HSE06 run on PdAu2Zn6 [C2/m], (001) surface, 7.8 Å film (remark: doubtful: it includes the strain energy of another functional's geometry) finished: surface energy per unit area = 1.09 J m⁻²
SCAN+rVV10 run on Hf6 Pt1 Se2 (10-10) [P-62m], 6.4 Å film finished: density of states within about 0.2 eV of the Fermi energy = 0.974 states/eV per atom
PBEsol run on 1T-hafnium disulfide, Ir_Hf, 1 in 9 finished: theoretical max. energy gap near EF = 1.030 eV, theoretical HOMO-LUMO energy gap ΔEHL = 0.000 eV [experimental value: undoped HfS2 (P-3m1): band gap = 1.96 eV]
LDA run on keatite (silica) [P4_32_12], Zn_Si (site 1 of 2), 1 in 12 (remark: doubtful: it includes the strain energy of another functional's geometry) finished: substitution energy = 9.56 eV
r2SCAN+D3(BJ) run on As1 Bi1 Ca4 O1 [I4mm], N_O, 1 in 5 finished: substitution energy = 4.83 eV
r²SCAN run on Au1 Bi1 Sr1 [F-43m], Bi_Au⁰, 24-atom cell, from the pure elements finished: formation energy E_f = 2.22 eV
r²SCAN run on CaYS2 [P63/mmc], (11-20) surface, 9.7 Å film finished: density of states within about 0.2 eV of the Fermi energy = 0.596 states/eV per atom
r²SCAN run on Ag1 Bi1 F2 S1 (110) [Cmcm], 11.0 Å film (remark: doubtful: the cells may differ in a second way, such as a distortion that only some of them made, so their differences needn't come from the stated change) finished: surface energy per unit area = 0.23 J m⁻²
r²SCAN run on Al1 Ca2 Ge3 Zn4 [P-4m2] finished: lattice constant a = 4.173 angstrom, lattice constant c = 10.84 angstrom
PBEsol run on Cl6 Li1 Lu1 Rb2 [Fm-3m], V_Cl⁰, 40-atom cell finished: total spin moment per cell = 1 μ_B, highest spin magnetic moment among all atomic sites = 0.114 μ_B
PBEsol+D3 run on strontium tellurate (010) [P2/c], 12.1 Å film finished: theoretical smallest valence-to-conduction band gap at the same k-point = 1.930 eV
HSE03 run on 2H-gold (11-20), 5.7 Å film (remark: doubtful) finished: density of states within about 0.2 eV of the Fermi energy = 0.419 states/eV per atom
r²SCAN run on Ba4MnTaO8 [Cmmm], neutral O vacancy (next to 1 Mn and 1 Ta), 28-atom cell, from the pure elements finished: formation energy E_f = 5.46 eV
r²SCAN run on CsK2AsO4 [I-42m] (remark: doubtful) finished: directional harmonic mean hole mass ⟨1/mh*⟩⁻¹ = 3.635 mₑ
MACE-MPA-0 (machine-learned potential) run on Cu7 In1 O4 [C2/m] finished: bulk modulus = 66 GPa
PBEsol run on Mg3Se2S [Pm] (remark: doubtful) finished: directional harmonic mean hole mass ⟨1/mh*⟩⁻¹ = 0.610 mₑ